Formula; Case; Theory; Remark; Initial-state Ti 2p binding-energy shift caused by the defect (one atom 1.8 Å from the defect's centre) [eV]; Initial-state Hf 4f binding-energy shift caused by the defect (mean over 2 atoms 2.2 Å from the defect's centre) [eV]; Initial-state O 1s binding-energy shift caused by the defect (one atom 2.4 Å from the defect's centre) [eV]; Initial-state O 1s binding-energy shift caused by the defect (one atom 2.6 Å from the defect's centre) [eV]; Initial-state N 1s binding-energy shift caused by the defect (one atom 2.8 Å from the defect's centre, the lower in value of 2 sorts there) [eV]; Initial-state N 1s binding-energy shift caused by the defect (one atom 2.8 Å from the defect's centre, the higher in value of 2 sorts there) [eV]
TiN(001)–amorphous HfO2–TiN(001) junction with O added at an areal density of 5.2 nm⁻²; "interstitial O (1.8 Å into the amorphous HfO2 from the electrode's outer plane; nearest its centre are O at 0.0 Å, Ti at 1.8 Å and Hf at 2.2 Å) in a stack"; PBEsol on r²SCAN geometries; "atoms' shifts narrowly missed their lab check; one small model of the interface; the stack has a lower, rebuilt form; includes a wider rearrangement of the stack; atoms move off their sites"; -0.06; -0.17; 0.02; -0.06; -0.11; -0.04